DFT results

## Mo2OsB2 (Pnnm)
r²SCAN results
shear modulus: 169 GPa
Young's modulus: 435 GPa

## tetragonal Ag₂CuTaTe₄ (P-42m, #111)
HSEsol results
calculated band gap: 1.78 eV

## cubic AgCu₇ (Fm-3m, #225), (331)-oriented surface
r²SCAN results
surface energy: 1.56 J/m2

## cubic AuCdSn (F-43m, #216)
the Boltzmann equation for a metal (r²SCAN, scaled by Ziman's formula, with PBEsol's spin-orbit correction) results
phonon-limited resistivity at 77 K by Ziman's formula in r2SCAN, with any correction for spin-orbit coupling: 1.99 μΩ cm